Computed values

[MACE-MPA-0 (machine-learned potential)] CaTa2O6 (No. 12): isotropic shear modulus μ (Hill approximation) = 52.09 GPa, isotropic Young's modulus in the Voigt–Reuss–Hill (VRH) scheme = 132.4 GPa, ν_VRH = 0.271, aggregate compressional wave velocity V_P = 5.070 km/s, transverse elastic wave velocity in the polycrystal = 2.842 km/s, Debye temperature derived from elastic moduli = 388.5 K
[PET-OMat-S (machine-learned potential)] Co2AgCu (P4mm): isotropic shear modulus μ (Hill approximation) = 51.49 GPa, isotropic Young's modulus in the Voigt–Reuss–Hill (VRH) scheme = 137.2 GPa, C11 = 218.6 GPa, C12 = 76.30 GPa, C13 = 118.9 GPa, C33 = 162.5 GPa
[HSE06] Lu2CrAlO6 (No. 123) (remark: not the ground state): isotropic shear modulus μ (Hill approximation) = 128.4 GPa, isotropic Young's modulus in the Voigt–Reuss–Hill (VRH) scheme = 322.8 GPa, C11 = 389.1 GPa, C12 = 168.1 GPa, C13 = 105.3 GPa, C33 = 450.9 GPa
[PBEsol] Fe6IrSi (No. 166): isotropic shear modulus μ (Hill approximation) = 77.12 GPa, isotropic Young's modulus in the Voigt–Reuss–Hill (VRH) scheme = 206.2 GPa, C11 = 346.1 GPa, C12 = 139.0 GPa, C13 = 127.8 GPa, C33 = 421.6 GPa
[PET-MAD-S 1.6+D3(BJ) (machine-learned potential)] AgCu2PSe4 (I-42m): isotropic shear modulus μ (Hill approximation) = 19.44 GPa, isotropic Young's modulus in the Voigt–Reuss–Hill (VRH) scheme = 52.99 GPa, C11 = 87.55 GPa, C12 = 60.74 GPa, C13 = 54.33 GPa, C33 = 72.77 GPa
[PET-MAD-S 1.6 (machine-learned potential)] TiSnPt10P2 (No. 139): isotropic shear modulus μ (Hill approximation) = 57.98 GPa, isotropic Young's modulus in the Voigt–Reuss–Hill (VRH) scheme = 158.2 GPa, C11 = 302.2 GPa, C12 = 130.8 GPa, C13 = 145.2 GPa, C33 = 297.7 GPa
[SevenNet-0 (machine-learned potential)] YMn3Al9 (C2/m): isotropic shear modulus μ (Hill approximation) = 30.21 GPa, isotropic Young's modulus in the Voigt–Reuss–Hill (VRH) scheme = 81.37 GPa, ν_VRH = 0.346, aggregate compressional wave velocity V_P = 5.605 km/s, transverse elastic wave velocity in the polycrystal = 2.716 km/s, Debye temperature derived from elastic moduli = 364.6 K
[PET-MAD-S 1.6 (machine-learned potential)] Ga3AlN3Sb (No. 6): isotropic shear modulus μ (Hill approximation) = 29.19 GPa, isotropic Young's modulus in the Voigt–Reuss–Hill (VRH) scheme = 76.50 GPa, ν_VRH = 0.310, aggregate compressional wave velocity V_P = 4.475 km/s, transverse elastic wave velocity in the polycrystal = 2.346 km/s, Debye temperature derived from elastic moduli = 312.3 K
[MACE-MPA-0 (machine-learned potential)] LaCoAs (I41md), on the lattice of LaPtAs: isotropic shear modulus μ (Hill approximation) = 33.17 GPa, isotropic Young's modulus in the Voigt–Reuss–Hill (VRH) scheme = 81.33 GPa, C11 = 90.79 GPa, C12 = 26.07 GPa, C13 = 26.64 GPa, C33 = 106.3 GPa
[EAM (force field)] Fe4Pt3Pd2 (C2/m): isotropic shear modulus μ (Hill approximation) = 59.35 GPa, isotropic Young's modulus in the Voigt–Reuss–Hill (VRH) scheme = 163.1 GPa, ν_VRH = 0.374, aggregate compressional wave velocity V_P = 4.533 km/s, transverse elastic wave velocity in the polycrystal = 2.033 km/s, Debye temperature derived from elastic moduli = 289.4 K
[PET-OMat-S (machine-learned potential)] KNiGaF6 (P312): isotropic shear modulus μ (Hill approximation) = 16.01 GPa, isotropic Young's modulus in the Voigt–Reuss–Hill (VRH) scheme = 42.05 GPa, ν_VRH = 0.313, aggregate compressional wave velocity V_P = 4.205 km/s, transverse elastic wave velocity in the polycrystal = 2.192 km/s, Debye temperature derived from elastic moduli = 292.3 K
[PET-MAD-S 1.6 (machine-learned potential)] Hf6GeAs2 (No. 189), P-62m configuration, 42% heteroatomic pairs: isotropic shear modulus μ (Hill approximation) = 63.82 GPa, isotropic Young's modulus in the Voigt–Reuss–Hill (VRH) scheme = 164.8 GPa, C11 = 214.3 GPa, C12 = 86.65 GPa, C13 = 102.1 GPa, C33 = 176.3 GPa